First-principles data

| Crystal | Symmetry | System | experiment | Functional | Result |
|---|---|---|---|---|---|
| zinc-blende ZnSe | F-43m | - | band gap = 2.58 eV (sphalerite, at Γ) | r²SCAN | calculated band gap 1.9 eV |
| Zn₂Cd₂MgS₅ | Imm2 | - | - | HSE06 | calculated smallest direct gap 2.755 eV |
| Mo₂WTaC₄ | P3m1 | - | - | SOGGA | volume 10 Å³/atom |
| cadmium selenide | Fm3̄m | +2% biaxial strain in the (001) plane | - | r²SCAN | lowest optical phonon at the zone centre (negative if imaginary) 54.72 cm⁻¹ |
| SnPtScLi | F4̄3m | +1% biaxial strain in the (001) plane | - | r²SCAN | calculated smallest direct gap 1.510 eV |
| Zn₄SSeTe₂ | I4̄2m | - | - | MACE-MPA-0 (machine-learned potential) | shear modulus (Hill average) 22.85 GPa; Young's modulus (Hill average) 59.68 GPa; elastic constant C11 68.94 GPa; elastic constant C12 40.48 GPa; elastic constant C13 41.94 GPa; elastic constant C33 74.84 GPa |
| BaSrPdAg | F-43m | - | - | MS2 | volume 29 Å³/atom |
| GaN | R3m | +1.6% biaxial strain in the (0001) plane | unstrained GaN (P63mc): static permittivity = 9 (300 K) | r²SCAN | static permittivity 10 |
| AuLa₂ | Fm3̄m | - | - | HSE06 | volume 34 Å³/atom |
| L12 MnPt3 | Pm-3m | - | saturation moment per atom = 1.03 μB (Cu3Au type, 77 K) | GGA-PBEsol | net moment 1.0 μB/atom |
| InHgSbSe | R3m | on the lattice of HgInAsSe | - | HSE06 | calculated band gap 0.0 eV |
| PtVS₃Te | P3m1 | - | - | PBEsol+SOC | calculated band gap 0.0 eV |
| SnTl₂Te | I4̄2d | - | - | GAM | energy of formation 0.1 eV/atom |
| Pt₄Cu | I4/m | - | - | r2SCAN-L | density of states within about 0.2 eV of the Fermi level 1.299 states/eV per atom |
| Sn₃Al₂Ba | P6/mmm | - | - | HSE06 | calculated band gap 0.0 eV |
| AlBrI₂ | P1̄ | - | - | BEEF-vdW | lowest optical phonon at the zone centre (negative if imaginary) 18.37 cm⁻¹ |
| W2TiSiC4 | P3m1 | +2% biaxial strain in the (0001) plane | - | HSE06 | density of states within about 0.2 eV of the Fermi level 0.358 states/eV per atom; energy relative to the unstrained cell 10.57 meV/atom; mean in-plane stress, positive in tension 6.727 GPa |
| HfSn2 | I4/mcm | - | - | PET-MAD-S 1.6 (machine-learned potential) | energy of formation -0.1 eV/atom |
| SnInAg | P2/m | - | - | HSE06 | density of states within about 0.2 eV of the Fermi level 0.362 states/eV per atom |
| Ag₂Zr | I4/mmm | - | - | LDA (VWN) | density of states within about 0.2 eV of the Fermi level 0.572 states/eV per atom; mean Fermi velocity 2.493 10⁵ m/s |
| Pt₂Sn₂S₄TeSe₃ | Cm | - | - | rVV10 | energy of formation -0.4 eV/atom |
| IrCu7 | P4/mmm | - | - | HSE06 | volume 12 Å³/atom |
| Hf₂Sc₂O₇ | C2/m | on the lattice of In2Hf2O7 | - | HSE06 | mean distance to the nearest neighbour 1.993 Å; mean distance from the Sc site to its 6 nearest neighbours 2.195 Å |
| AuCuBa₂ | P6₃/mmc | +0.75% uniaxial strain along [1-100] | - | CHGNet 0.3.0 (machine-learned potential) | lowest optical phonon at the zone centre (negative if imaginary) 11.30 cm⁻¹ |